First-principles data

hydroxylated monoclinic HfO2(-111), with 2.3 terminal OH and 2.3 bridging OH per nm², reaction O-[C3H9Si]* + MoO2Cl2 → O-MoO2Cl* + [C3H9Si]Cl at a full inhibitor layer of (dimethylamino)trimethylsilane (bound by SiMe3(NMe2) + H* → SiC3H9* + C2H7N; 3.1 per nm²), 1.31 nm² cell
functional: ωB97M-V//r2SCAN+rVV10
remark: not checked against measurements
reaction energy from the separated reactants to the adsorbed products: -1.23 eV
energy of the separated products relative to the separated reactants: -0.89 eV

pristine Ru(0001), reaction [C5H7O2]* + Ru(cymene)(chd) → [C5H7O2]Ru(cymene)* + chd (Ru(cymene)(chd) = (1,3-cyclohexadiene)(p-cymene)ruthenium) at a full inhibitor layer of acetylacetone (enol) (bound by Hacac → C5H7O2* + ½ H2; 2.5 per nm²), cell footprint 1.57 nm², gas pressure set to 10 Pa
functional: transition-state theory on r2SCAN+rVV10
remark: not checked against measurements; from a constrained structure, not a true saddle; other bonds change too; the products lie above the transition state; with estimated vibrations
base-10 logarithm of the per-site net rate in s⁻¹ at 150 °C, assuming no competing reactions: -23.4
base-10 logarithm of the per-site net rate in s⁻¹ at 250 °C, assuming no competing reactions: -18.6
base-10 logarithm of the per-site net rate in s⁻¹ at 350 °C, assuming no competing reactions: -15.4

a-SiO$_{2}$ with a surface OH coverage of 4.1 per nm², reaction O-H* + Hf(NMe2)4 → O-Hf(NMe2)3* + HNMe2 (Hf(NMe2)4 = tetrakis(dimethylamido)hafnium) at a full inhibitor layer of (dimethylamino)dimethyl(octyl)silane (bound by SiMe2(nOct)(NMe2) + H* → SiC10H23* + C2H7N; 2.8 per nm²), cell footprint 1.45 nm², gas pressure set to 10 Pa
functional: transition-state theory on optB88-vdW//r2SCAN+rVV10
remark: not checked against measurements; a higher saddle may lie on the way; an unconfirmed saddle; one patch of a glass that a learned potential made; the slab has a lower form; with estimated vibrations
k$_{B}$ T² d ln k/dT for the reaction from the adsorbed state at 250 °C: 2.81 eV
log10 of the surface reaction rate constant relative to the adsorbed state, k in s⁻¹, T = 250 °C: -17.2
log10 γ (γ = reaction probability per collision) at 250 °C: -24.6

pristine W(110), tetrakis(dimethylamido)hafnium adsorbed on a full inhibitor layer of octylphosphonic acid (bound by OctPO3H2 → PC8H18O3* + ½ H2; 5.4 per nm²), less one molecule per cell,, cell footprint 1.48 nm², gas pressure set to 10 Pa
functional: transition-state theory on rev-vdW-DF2//r2SCAN+rVV10
remark: not checked against measurements; the reference layer relaxed to a lower form; with estimated vibrations
log10 θ$_{mol}$,eq (fractional, non-reactive) at 250 °C: -11.5

bare TiN(100), tricarbonyl(1,3-cyclohexadiene)ruthenium adsorbed on a full inhibitor layer of trimethoxy(propyl)silane (bound by Si(nPr)(OMe)3 → SiC5H13O2* + CH3O*; 1.7 per nm²), less one molecule per cell,, 1.78 nm² cell, gas at 10 Pa
functional: transition-state theory on optB88-vdW//r2SCAN+rVV10
remark: not checked against measurements; with estimated vibrations
log10 θ$_{mol}$,eq (fractional, non-reactive) at 250 °C: -5.5

pristine Cu(111), reaction [C4H10O3P]* + Ru(tmm)(CO)3 → [C4H10O3P]Ru(tmm)(CO)2* + CO (Ru(tmm)(CO)3 = tricarbonyl(trimethylenemethane)ruthenium) at a full inhibitor layer of butylphosphonic acid (bound by BuPO3H2 → PC4H10O3* + ½ H2; 5.4 per nm²), cell footprint 1.48 nm², gas pressure set to 10 Pa
functional: transition-state theory on r2SCAN+rVV10
remark: not checked against measurements; from a constrained structure, not a true saddle; with estimated vibrations
log10 of the first-order pre-exponential factor for reaction of the adsorbed species in s⁻¹ at 250 °C: 12.6
log10 of the surface reaction rate constant relative to the adsorbed state, k in s⁻¹, T = 250 °C: -42.4